Calculations on a Ti-on-Zr substitution in baddeleyite (ZrO₂) (charge -1, spin 1/2, about C1 symmetry, nucleus: O with 2 Zr at 2.04 to 2.06 Å and 1 Ti at 2.06 Å, 2.06 Å from the atom with the most spin) with HSE06 yield a ¹⁷O principal hyperfine coupling constant (smallest in magnitude) of 0.64 MHz, an intermediate-magnitude principal value of the ¹⁷O hyperfine tensor of 3.71 MHz, a largest-magnitude principal value of the ¹⁷O hyperfine tensor of 4.17 MHz and a core spin-polarisation contribution to A_iso(¹⁷O) of -1.00 MHz.

Calculations on the N–Al complex (N_O–Al_Si) in zircon-type HfSiO₄ (charge +3, spin 1/2, about C1 symmetry, nucleus: O with 1 Si at 1.63 Å and 2 Hf at 2.11 to 2.33 Å, 2.85 Å from the atom with the most spin) with HSE06 yield a ¹⁷O principal hyperfine coupling constant (smallest in magnitude) of -1.99 MHz, an intermediate-magnitude principal value of the ¹⁷O hyperfine tensor of -2.03 MHz, a largest-magnitude principal value of the ¹⁷O hyperfine tensor of -7.54 MHz and a core spin-polarisation contribution to A_iso(¹⁷O) of 1.21 MHz.

With HSE06, we obtain for the vacancy–N complex (V_Mg–N_O) in B1 MgO (charge +1, spin 1, about Cs symmetry, nucleus: O with 1 N at 1.30 Å and 4 Mg at 2.16 to 2.45 Å, 1.3 Å from the atom with the most spin) a ¹⁷O principal hyperfine coupling constant (smallest in magnitude) of 15.4 MHz, an intermediate-magnitude principal value of the ¹⁷O hyperfine tensor of -27.1 MHz, a largest-magnitude principal value of the ¹⁷O hyperfine tensor of -40.1 MHz and a core spin-polarisation contribution to A_iso(¹⁷O) of 25.3 MHz.

With HSE06, we obtain for S on O's site next to Zr on Si's site in α-quartz SiO2 [P3221] (charge +3, spin 1/2, about C1 symmetry, nucleus: O with 1 Si at 1.66 Å and 1 Zr at 1.88 Å, 2.92 Å from the atom with the most spin) a ¹⁷O principal hyperfine coupling constant (smallest in magnitude) of -4.99 MHz, an intermediate-magnitude principal value of the ¹⁷O hyperfine tensor of -5.04 MHz, a largest-magnitude principal value of the ¹⁷O hyperfine tensor of -12.5 MHz and a core spin-polarisation contribution to A_iso(¹⁷O) of 1.70 MHz.

With HSE06, we obtain for a Ta-on-Hf substitution in ordered Hf₀.₅Zr₀.₅O₂ [Pc, No. 7] (polar orthorhombic phase, Hf and Zr in alternate (001) planes, charge -2, spin 1/2, about C1 symmetry, nucleus: O with 1 Ta at 2.06 Å, 1 Hf at 2.13 Å and 1 Zr at 2.15 Å, 2.06 Å from the atom with the most spin) (remark: this charge is never the stable one) a ¹⁷O principal hyperfine coupling constant (smallest in magnitude) of 3.47 MHz, an intermediate-magnitude principal value of the ¹⁷O hyperfine tensor of 4.46 MHz, a largest-magnitude principal value of the ¹⁷O hyperfine tensor of -7.36 MHz and a core spin-polarisation contribution to A_iso(¹⁷O) of 1.85 MHz.

Calculations on Rh on Hf's site in monoclinic HfO2 [P21/c] (charge +1, spin 1, about C1 symmetry, nucleus: O with 1 Rh at 1.84 Å and 2 Hf at 2.31 to 2.33 Å, 1.84 Å from the atom with the most spin) with HSE06 yield a ¹⁷O principal hyperfine coupling constant (smallest in magnitude) of -10.1 MHz, an intermediate-magnitude principal value of the ¹⁷O hyperfine tensor of 18.5 MHz, a largest-magnitude principal value of the ¹⁷O hyperfine tensor of -62.8 MHz and a core spin-polarisation contribution to A_iso(¹⁷O) of 31.1 MHz.

With HSE06, we obtain for the vacancy–Al complex (V_O–Al_Y) in cubic Y₂O₃ [Ia3̄, No. 206] (charge +1, spin 1/2, on the Y site with 6 O at a mean 2.28 Å, about C1 symmetry, nucleus: O with 1 Al at 1.87 Å and 3 Y at 2.37 to 2.53 Å, 2.37 Å from the atom with the most spin) a ¹⁷O principal hyperfine coupling constant (smallest in magnitude) of -12.3 MHz, an intermediate-magnitude principal value of the ¹⁷O hyperfine tensor of -12.6 MHz, a largest-magnitude principal value of the ¹⁷O hyperfine tensor of -19.1 MHz and a core spin-polarisation contribution to A_iso(¹⁷O) of 1.31 MHz.

Calculations on the N–F complex (N_O–F_O) in α-Al₂O₃ (charge -1, spin 1/2, about C1 symmetry, nucleus: O with 4 Al at 1.82 to 2.01 Å, 3.46 Å from the atom with the most spin) with HSE06 (remark: this charge is never the stable one) yield a ¹⁷O principal hyperfine coupling constant (smallest in magnitude) of -21.0 MHz, an intermediate-magnitude principal value of the ¹⁷O hyperfine tensor of -21.1 MHz, a largest-magnitude principal value of the ¹⁷O hyperfine tensor of -24.6 MHz and a core spin-polarisation contribution to A_iso(¹⁷O) of 0.30 MHz.